scheelite gadolinium vanadate / hybrid DFT (HSE06) / calculated band-gap energy 4.39 eV